Computed values

Cr3Be3C in No. 227 | r²SCAN | bulk modulus B0 161 GPa
Pd2SnBi2 in C2/m | r2SCAN+rVV10 | average volume per atom 23 Å³ per atom
Hf2Si in No. 140 | HSE | B (HSE06) 149 GPa | modulus of rigidity from HSE06 111 GPa | E (HSE06) 267 GPa
Sr3PbSe4 in No. 139 | HSE | calculated Eg 2.1 eV
Na4MoSe5 in No. 79 | r²SCAN | density 3.94 g/cm³ | formation energy ΔEcp relative to the most competing phases 105 meV atom⁻¹ | E_coh 3.15 eV per atom
BaSr5As3 in R-3 | r²SCAN | ΔHf -1.1 eV per atom
InGa5N4 in No. 36 | r²SCAN | total magnetic moment per atom 0.0 μB/atom
FeBeSi in No. 129 | r²SCAN | total magnetic moment per atom 0.0 μB/atom